Calculations on Ti substituting for Ta in TaIrCo2 [P4/mmm] (12.5% Ti) with DFT (PBEsol) yield a lattice parameter a of 3.708 Å, a unit-cell parameter c of 3.661 Å, an average bond length at the dopant site (12 nearest neighbors) of 2.598 Å and a per-atom volume change ΔV/V_0 of -0.572 %.
Calculations on YScInN₃ [Imm2, #44] with DFT (PBE) yield a lattice parameter a of 3.341 Å, a unit cell dimension b of 4.742 Å and a unit-cell parameter c of 9.929 Å.
With r2SCAN meta-GGA, we obtain for Mg₂SSe [R3m, #160] a lattice parameter a of 4.111 Å and a unit-cell parameter c of 40.07 Å.
Calculations on O substituting for N (site 3 of 4) in Sc5InN6 [Cmmm] (1 in 12) with DFT (PBE) yield a lattice parameter a of 4.547 Å, a unit cell dimension b of 13.61 Å, a unit-cell parameter c of 4.564 Å, an average bond length at the dopant site (6 nearest neighbors) of 2.326 Å and a per-atom volume change ΔV/V_0 of -0.311 %.